Calculated properties

Q: What does r²SCAN give for Ti4GeSiC2 (P-6m2, #187)?
A: The real part of the relative permittivity at 633 nm is 5.2 and the ε_2 at 633 nm is 18.

Q: What does r²SCAN give for HfZr2NiRh2Al3 (Amm2)?
A: The cell volume per atom is 17 Å³ per atom.

Q: What does r²SCAN give for Fe3Ni4Ir (C2/m)?
A: The DOS(E_F) is 0.53 per eV per atom.

Task: estimate the HSE06 result for KNa2LiBr4 (Cmcm, #63).
Answer: calculated band-gap energy 5.5 eV

Task: estimate the r2SCAN+rVV10 result for ErCo(CN)6·4H2O (Cmcm).
Answer: elastic stiffness C11 71.3 GPa, elastic stiffness C12 29.5 GPa, elastic stiffness C13 42.8 GPa, elastic stiffness C22 54.9 GPa, elastic stiffness C23 37.3 GPa and elastic stiffness C33 70.0 GPa

Q: What does r²SCAN give for V12Zn3Ga (Pmmm, #47)?
A: The mean Bader atomic volume of vanadium is 12.7 Å3, the mean Bader atomic volume of zinc is 16.4 Å3 and the mean Bader atomic volume of gallium is 17.6 Å3.

Task: estimate the r²SCAN result for vanadium diantimonide (Fddd, #70).
Answer: intraband plasma frequency 1.37 eV, Fermi velocity v_F (rms) 2.14 ×10⁵ m/s, electrical resistivity times electron MFP 62.3 ×10⁻¹⁶ Ω m², smallest principal plasma frequency 0.71 eV, maximum plasma frequency 1.70 eV and electrical resistivity times electron mean free path (ρ·λ) for transport along the best axis 42.0 ×10⁻¹⁶ Ω m²

Task: estimate the r2SCAN+U shifted to the HSE06 gap result for NaLi2CrF6 (R3, #146).
Answer: lowest photon energy with direct absorption coefficient α_dir ≥ 1 μm⁻¹ 6.10 eV, calculated energy difference ΔE (absorption onset minus band gap) 0.08 eV, lowest photon energy with direct absorption coefficient α_dir ≥ 10 μm⁻¹ 8.53 eV, α at 589 nm (direct transitions only) 0.00 per μm and ideal PCE at 0.5 μm absorber thickness (direct transitions only) 0.0 %